Simulation summary

Formula & Case & Functional & Remark & Arrhenius activation energy for molecular desorption (250 °C) [eV] & Common logarithm of k$_{des}$ in s⁻¹ for the molecularly adsorbed species leaving intact at 150 °C & Common logarithm of k$_{des}$ in s⁻¹ for the molecularly adsorbed species leaving intact at 250 °C & Common logarithm of k$_{des}$ in s⁻¹ for the molecularly adsorbed species leaving intact at 350 °C \\
\hline
amorphous SiO$_2$ surface with an OH density of 4.1 nm⁻² & trichloro(cyclopentadienyl)hafnium adsorbed on a full inhibitor layer of bis(dimethylamino)dimethylsilane (bound by SiMe2(NMe2)2 + H* → SiC4H12N* + C2H7N; 2.1 per nm²), 1.45 nm² of surface per supercell & transition-state theory on HSE06-D3(BJ)//r²SCAN+rVV10 & not checked against measurements; one patch of a glass that a learned potential made; the slab has a lower form; with estimated vibrations & 0.75 & 8.8 & 10.5 & 11.7 \\